Within fully quasi-harmonic phonons in HSE06 (with r2SCAN's k-mesh correction), beta-FeP4 (C2/c) is found to have a directionally averaged coefficient of linear thermal expansion at 300 K from HSE06 within the full quasiharmonic approximation of 5.9 10⁻⁶/K.